Relaxed structures from a DFT study of the reaction NH3 → NH2* + H* (dissociative adsorption) on monolayer h-BN

They can include metastable forms, forms that only their symmetry keeps from distorting, and reference structures, such as a clean host or a free molecule. Many lattices were held, and may come from another functional. Learned potentials proposed many of the starting structures, and made any amorphous part.

A slab (25 B, 3 H and 26 N atoms), relaxed in r2SCAN+rVV10 with the first atom held:
54
Lattice="12.5026 0 0 -6.2513 10.8276 0 0 0 17.5" pbc="T T F"
B 0 1.444 6.028
N 1.249 0.72 6.036
N 3.75 0.72 6.029
N 6.25 0.72 6.03
N 8.751 0.72 6.033
N 11.251 0.72 6.036
B 2.499 1.445 6.026
B 4.999 1.442 6.028
B 7.5 1.441 6.031
B 10.001 1.441 6.033
N -0.002 2.885 6.017
N 2.5 2.885 6.012
N 5 2.886 6.028
N 7.501 2.885 6.035
N 10.001 2.885 6.036
B -1.249 3.607 6.025
B 1.25 3.607 6.037
B 3.747 3.606 6.025
B 6.25 3.607 6.033
B 8.751 3.607 6.037
N -1.251 5.051 6.034
N 1.25 5.052 6.008
N 3.75 5.051 6.032
N 6.25 5.051 6.037
N 8.751 5.051 6.041
B -2.501 5.773 6.038
B 0.002 5.771 6.023
B 2.498 5.771 6.023
B 4.999 5.772 6.036
B 7.5 5.772 6.04
N -2.501 7.217 6.04
N 0 7.216 6.031
N 2.5 7.217 6.029
N 5 7.216 6.039
N 7.501 7.216 6.042
B -3.752 7.938 6.04
B -1.25 7.938 6.035
B 1.25 7.938 6.028
B 3.749 7.938 6.034
B 6.25 7.938 6.04
N -3.751 9.382 6.039
N -1.251 9.382 6.034
N 1.249 9.382 6.031
N 3.75 9.382 6.037
N 6.25 9.382 6.042
B -5.002 10.105 6.039
B -2.501 10.105 6.033
B -0.001 10.104 6.03
B 2.499 10.104 6.033
B 5 10.104 6.038
H 0.069 3.301 9.149
N 1.002 3.694 9.079
H 0.939 4.651 9.41
H 1.577 3.194 9.749

A slab (25 B, 3 H and 26 N atoms), relaxed in r2SCAN+rVV10 with the first atom held:
54
Lattice="12.5026 0 0 -6.2513 10.8276 0 0 0 17.5" pbc="T T F"
B 0 1.444 6.028
N 1.247 0.724 6.005
N 3.748 0.725 6.041
N 11.25 0.725 6.044
B 2.498 1.445 6.037
N -0.001 2.89 6.049
N 2.499 2.891 6.022
B 1.25 3.612 6.035
B 3.748 3.611 6.039
N 6.249 9.387 6.048
B -5.003 10.11 6.038
B 4.999 10.108 6.049
N 6.249 0.726 6.063
N 8.75 0.725 6.063
B 4.997 1.446 6.053
B 7.499 1.447 6.063
B 10 1.446 6.056
N 4.999 2.891 6.054
N 7.5 2.891 6.067
N 10.001 2.891 6.064
B -1.252 3.613 6.059
B 6.249 3.612 6.062
B 8.75 3.613 6.068
N -1.252 5.056 6.068
N 1.249 5.056 6.053
N 3.749 5.056 6.054
N 6.25 5.056 6.065
N 8.75 5.056 6.071
B -2.502 5.779 6.07
B -0.002 5.779 6.063
B 2.499 5.779 6.054
B 5 5.778 6.061
B 7.5 5.779 6.067
N -2.502 7.221 6.069
N -0.002 7.222 6.068
N 2.498 7.222 6.062
N 4.999 7.222 6.063
N 7.5 7.222 6.064
B -3.752 7.945 6.063
B -1.252 7.945 6.069
B 1.248 7.944 6.065
B 3.749 7.943 6.061
B 6.25 7.944 6.059
N -3.753 9.387 6.052
N -1.252 9.387 6.064
N 1.248 9.387 6.066
N 3.749 9.387 6.06
B -2.503 10.11 6.054
B -0.003 10.11 6.065
B 2.498 10.109 6.063
H 1.047 2.353 8.794
H 2.595 2.802 8.983
N 1.958 2.02 9.093
H 1.888 1.84 10.09

A slab (25 B, 3 H and 26 N atoms), relaxed in r2SCAN+rVV10 with the first atom held:
54
Lattice="12.5026 0 0 -6.2513 10.8276 0 0 0 17.5" pbc="T T F"
B 0 1.444 6.028
N 1.25 0.722 6.034
N 3.751 0.721 6.024
N 6.252 0.722 6.015
N 8.752 0.722 6.016
N 11.252 0.722 6.028
B 2.501 1.443 6.023
B 5.001 1.443 6.016
B 7.502 1.444 6.011
B 10.002 1.444 6.016
N 0 2.888 6.019
N 2.501 2.887 6.009
N 5.002 2.887 6.009
N 7.502 2.888 6.006
N 10.002 2.888 6.004
B -1.252 3.613 5.993
B 1.251 3.611 5.996
B 3.752 3.609 6.005
B 6.252 3.609 6.006
B 8.752 3.61 6.001
N -1.251 5.053 5.965
N 1.251 5.053 5.981
N 3.751 5.053 6.002
N 6.252 5.053 6.006
N 8.752 5.053 5.997
B -2.499 5.774 5.99
B -0.002 5.775 5.993
B 2.5 5.775 5.992
B 5.002 5.775 6.007
B 7.503 5.775 6.004
N -2.5 7.218 6.002
N 0 7.218 5.993
N 2.5 7.218 6.006
N 5.001 7.218 6.014
N 7.502 7.219 6.011
B -3.749 7.939 6.014
B -1.249 7.939 6.008
B 1.248 7.939 6.005
B 3.751 7.94 6.014
B 6.252 7.94 6.018
N -3.751 9.384 6.026
N -1.25 9.384 6.017
N 1.25 9.384 6.013
N 3.751 9.383 6.021
N 6.251 9.384 6.028
B -5.001 10.105 6.032
B -2.5 10.104 6.024
B 0 10.105 6.016
B 2.5 10.106 6.019
B 5.001 10.105 6.027
H 0.202 4.108 8.693
H 1.252 5.315 8.965
N 0.275 5.055 9.053
H 0.078 5.001 10.047

A slab (25 B, 3 H and 26 N atoms), relaxed in r2SCAN+rVV10 with the first atom held:
54
Lattice="12.5026 0 0 -6.2513 10.8276 0 0 0 17.5" pbc="T T F"
B 0 1.444 6.028
N 6.258 0.767 5.714
N 8.76 0.768 5.742
B 7.504 1.49 5.727
N 7.507 2.933 5.733
B 3.754 7.979 5.75
N -1.245 9.428 5.726
N 1.256 9.43 5.711
N 3.756 9.427 5.728
B 2.505 10.147 5.723
B 0.006 10.151 5.715
N 3.754 0.769 5.792
B 5.005 1.49 5.759
B 10.002 1.485 5.822
N 5.009 2.931 5.779
B 6.252 3.654 5.753
B 8.747 3.658 5.781
N 6.257 5.098 5.773
N 8.758 5.098 5.784
B -2.494 5.82 5.826
B 5 5.815 5.814
B 7.504 5.82 5.765
N -2.493 7.261 5.776
N 0.007 7.26 5.789
N 2.506 7.265 5.774
N 5.007 7.263 5.769
N 7.508 7.264 5.761
B -3.744 7.985 5.763
B -1.24 7.983 5.759
B 1.257 7.982 5.754
B 6.256 7.981 5.761
N -3.747 9.43 5.773
N 6.257 9.429 5.777
B 5.004 10.139 5.774
B -4.995 10.151 5.82
B -2.494 10.155 5.759
N 1.251 0.77 5.946
N 11.257 0.761 5.854
B 2.516 1.514 5.948
N 10.003 2.933 5.858
B 3.753 3.646 5.923
N -1.244 5.091 5.949
N 3.758 5.098 5.915
B 0.032 5.816 5.946
B 2.498 5.821 5.92
B -1.286 3.672 6.029
N 2.531 2.924 6.088
N 1.261 5.122 6.084
N -0.053 2.898 6.423
B 1.375 3.724 6.669
H -0.172 2.83 7.457
N 1.427 3.757 8.203
H 2.212 3.27 8.616
H 1.381 4.681 8.614
